We ran DFT (r2SCAN) on Na<sub>2</sub>BaSi<sub>2</sub>O<sub>6</sub> in P2<sub>1</sub>, monoclinic and found that its electronic permittivity is 2.61, its ionic permittivity is 5.54, its refractive index is 1.62, its birefringence is 0.020, its reflectance below the gap is 0.055 and its electronic polarisability is 12.9 Å³ per formula unit.

When AgIn(SeO<sub>4</sub>)<sub>2</sub> in C2/m, monoclinic is calculated with hybrid DFT (HSE06), the electronic permittivity is 3.05, the refractive index is 1.75, the birefringence is 0.051, the reflectance below the gap is 0.074 and the electronic polarisability is 17.0 Å³ per formula unit.

When Zn<sub>2</sub>(TeO<sub>3</sub>)F<sub>2</sub> in Pnma, orthorhombic is calculated with hybrid DFT (HSE06), the electronic permittivity is 3.36, the refractive index is 1.83, the birefringence is 0.093, the reflectance below the gap is 0.086 and the electronic polarisability is 10.4 Å³ per formula unit.

When double perovskite NaBa<sub>2</sub>IO<sub>6</sub> is calculated with DFT (r2SCAN), the electronic permittivity is 3.39, the ionic permittivity is 9.22, the refractive index is 1.84, the birefringence is 0.000, the reflectance below the gap is 0.088 and the electronic polarisability is 15.4 Å³ per formula unit.

We ran hybrid DFT (HSE06) on CuGaSnS<sub>4</sub> in I-4, tetragonal and found that its electronic permittivity is 6.23, its refractive index is 2.50, its birefringence is 0.033, its reflectance below the gap is 0.183 and its electronic polarisability is 23.4 Å³ per formula unit.

When Na<sub>5</sub>InS<sub>4</sub> in P2<sub>1</sub>/m, monoclinic is calculated with hybrid DFT (HSE06), the electronic permittivity is 3.66, the refractive index is 1.91, the birefringence is 0.040, the reflectance below the gap is 0.098 and the electronic polarisability is 26.0 Å³ per formula unit.

When CaBi<sub>2</sub>MnO<sub>6</sub> in R3, rhombohedral is calculated with hybrid DFT (HSE06), the electronic permittivity is 5.88, the refractive index is 2.42, the birefringence is 0.071, the reflectance below the gap is 0.173 and the electronic polarisability is 19.8 Å³ per formula unit.

We ran r2SCAN+U and HSE06 on ZnVO<sub>3</sub> in P-1, triclinic and found that its electronic permittivity is 4.97, its ionic permittivity is 15.7, its refractive index is 2.23, its birefringence is 0.315, its reflectance below the gap is 0.145 and its electronic polarisability is 7.05 Å³ per formula unit.

We ran DFT (r2SCAN) on tetragonal potassium antimony hexafluoride in P4<sub>2</sub>/mcm, tetragonal (remark: has imaginary modes) and found that its electronic permittivity is 1.89, its ionic permittivity is 3.99, its refractive index is 1.38, its birefringence is 0.003, its reflectance below the gap is 0.025 and its electronic polarisability is 7.28 Å³ per formula unit.

When RhSbSe<sub>4</sub> in C2/m, monoclinic is calculated with r2SCAN and r2SCAN+rVV10, the electronic permittivity is 13.5, the ionic permittivity is 4.33, the refractive index is 3.68, the birefringence is 0.760, the reflectance below the gap is 0.328 and the electronic polarisability is 27.3 Å³ per formula unit.

When KCl (NaCl structure, Fm-3m) is measured, the electronic permittivity is 2.13 (square of refractive index). When KCl (sylvite) is measured, the refractive index is 1.49 (infrared window). We ran r2SCAN and r2SCAN+rVV10 on B2 muriate of potash and found that its electronic permittivity is 2.53, its ionic permittivity is 4.02, its refractive index is 1.59, its birefringence is 0.000, its reflectance below the gap is 0.052 and its electronic polarisability is 4.19 Å³ per formula unit.

We ran hybrid DFT (HSE06) on Y<sub>2</sub>MnO<sub>4</sub>(AsO<sub>4</sub>) in I-4m2, tetragonal and found that its electronic permittivity is 3.64, its refractive index is 1.91, its birefringence is 0.183, its reflectance below the gap is 0.097 and its electronic polarisability is 17.5 Å³ per formula unit.

When TlCu<sub>3</sub>S<sub>2</sub> in C2/m, monoclinic is calculated with DFT (r2SCAN) (remark: has imaginary modes), the electronic permittivity is 11.5, the refractive index is 3.39, the birefringence is 0.216, the reflectance below the gap is 0.296, the electronic polarisability is 20.0 Å³ per formula unit and the highest polar longitudinal frequency is 316 cm-1.

Experimentally, ScF3 (Pm-3m) has a refractive index of 1.401 (at 589 nm, only one index listed). We ran hybrid DFT (HSE06) on scandium(III) fluoride in P6/mmm, hexagonal and found that its electronic permittivity is 1.91, its refractive index is 1.38, its birefringence is 0.008, its reflectance below the gap is 0.026 and its electronic polarisability is 3.98 Å³ per formula unit.

We ran hybrid DFT (HSE06) on CsCrF<sub>4</sub> in P-62m, hexagonal and found that its electronic permittivity is 2.26, its refractive index is 1.50, its birefringence is 0.013, its reflectance below the gap is 0.040 and its electronic polarisability is 7.31 Å³ per formula unit.

When LiSr<sub>4</sub>Si<sub>4</sub>N<sub>8</sub>F in P4nc, tetragonal is calculated with DFT (r2SCAN), the electronic permittivity is 4.21, the ionic permittivity is 7.78, the refractive index is 2.05, the birefringence is 0.012, the reflectance below the gap is 0.119 and the electronic polarisability is 29.5 Å³ per formula unit.

When ZnMnF4 in P21/c is calculated with hybrid DFT (HSE06), the electronic permittivity is 2.29, the refractive index is 1.51, the birefringence is 0.031, the reflectance below the gap is 0.042 and the electronic polarisability is 5.32 Å³ per formula unit.

When MgWF<sub>6</sub> in R-3, rhombohedral is calculated with r2SCAN+U and HSE06, the electronic permittivity is 2.16, the ionic permittivity is 2.85, the refractive index is 1.47, the birefringence is 0.008, the reflectance below the gap is 0.036 and the electronic polarisability is 7.11 Å³ per formula unit.

We ran hybrid DFT (HSE06) on perovskite Mn<sub>2</sub>CrSbO<sub>6</sub> and found that its electronic permittivity is 4.46, its refractive index is 2.11, its birefringence is 0.006, its reflectance below the gap is 0.128 and its electronic polarisability is 13.6 Å³ per formula unit.

When strontium selenite in P2<sub>1</sub>/c, monoclinic is calculated with hybrid DFT (HSE06), the electronic permittivity is 3.00, the refractive index is 1.73, the birefringence is 0.114, the reflectance below the gap is 0.072 and the electronic polarisability is 7.64 Å³ per formula unit.

We ran r2SCAN+rVV10 and HSE06 on Rb<sub>3</sub>FeS<sub>3</sub> in P2<sub>1</sub>/c, monoclinic and found that its electronic permittivity is 3.69, its ionic permittivity is 5.53, its refractive index is 1.92, its birefringence is 0.121, its reflectance below the gap is 0.100 and its electronic polarisability is 23.4 Å³ per formula unit.

We ran PBEsol+U on Sr<sub>6</sub>Ru<sub>3</sub>O<sub>14</sub> in P3, trigonal and found that its electronic permittivity is 5.44, its ionic permittivity is 8.02, its refractive index is 2.33, its birefringence is 0.141, its reflectance below the gap is 0.160 and its electronic polarisability is 49.9 Å³ per formula unit.

We ran hybrid DFT (HSE06) on AgBi<sub>5</sub>Se<sub>8</sub> in F-43m, cubic and found that its electronic permittivity is 11.0, its refractive index is 3.32, its birefringence is 0.000, its reflectance below the gap is 0.288 and its electronic polarisability is 79.9 Å³ per formula unit.

We ran hybrid DFT (HSE06) on BiCuOTe in P4/nmm and found that its electronic permittivity is 13.5, its refractive index is 3.68, its birefringence is 0.257, its reflectance below the gap is 0.328 and its electronic polarisability is 15.1 Å³ per formula unit.

We ran r2SCAN and r2SCAN+rVV10 on Ga<sub>3</sub>AsSe<sub>3</sub> in Cm, monoclinic and found that its electronic permittivity is 7.95, its ionic permittivity is 3.25, its refractive index is 2.82, its birefringence is 0.061, its reflectance below the gap is 0.227 and its electronic polarisability is 28.1 Å³ per formula unit.

When La<sub>3</sub>BiSn<sub>4</sub>O<sub>14</sub> in R-3m, rhombohedral is calculated with DFT (r2SCAN) (remark: has imaginary modes), the electronic permittivity is 4.49, the refractive index is 2.12, the birefringence is 0.024, the reflectance below the gap is 0.129, the electronic polarisability is 39.3 Å³ per formula unit and the highest polar longitudinal frequency is 652 cm-1.

We ran DFT (r2SCAN) on double perovskite Sr<sub>2</sub>CaMoO<sub>6</sub> and found that its electronic permittivity is 4.29, its ionic permittivity is 18.4, its refractive index is 2.07, its birefringence is 0.022, its reflectance below the gap is 0.122 and its electronic polarisability is 17.2 Å³ per formula unit.

When beta-mercury diiodate is calculated with hybrid DFT (HSE06), the electronic permittivity is 4.15, the refractive index is 2.04, the birefringence is 0.093, the reflectance below the gap is 0.117 and the electronic polarisability is 17.0 Å³ per formula unit.

When columbite-type zinc metavanadate is calculated with DFT (r2SCAN), the electronic permittivity is 6.56, the ionic permittivity is 20.0, the refractive index is 2.56, the birefringence is 0.230, the reflectance below the gap is 0.192 and the electronic polarisability is 14.0 Å³ per formula unit.

When AgCO<sub>3</sub> in C2/c, monoclinic is calculated with r2SCAN and HSE06, the electronic permittivity is 5.74, the ionic permittivity is 5.10, the refractive index is 2.40, the birefringence is 1.002, the reflectance below the gap is 0.169 and the electronic polarisability is 8.53 Å³ per formula unit.

When SrTi<sub>2</sub>O<sub>5</sub> in Cmcm, orthorhombic is calculated with DFT (r2SCAN), the electronic permittivity is 5.22, the ionic permittivity is 60.6, the refractive index is 2.28, the birefringence is 0.071, the reflectance below the gap is 0.153 and the electronic polarisability is 13.6 Å³ per formula unit.

When stannite CuZn2GaSe4 in I-42m is calculated with DFT (r2SCAN), the electronic permittivity is 7.69, the ionic permittivity is 2.73, the refractive index is 2.77, the birefringence is 0.024, the reflectance below the gap is 0.221 and the electronic polarisability is 29.4 Å³ per formula unit.